hexagonal AcPPd (P6̄m2)
functional: r²SCAN
ΔHf: -1.37 eV per atom

tetragonal Te₆Tl₉Y (I4/m)
functional: r2SCAN+rVV10
ΔHf: -0.57 eV per atom

tetragonal CrMo₂W (P4mm)
functional: r²SCAN
ΔHf: 0.12 eV per atom

orthorhombic FeNi₁₂Rh₅ (Cmmm)
functional: r²SCAN
ΔHf: -0.01 eV per atom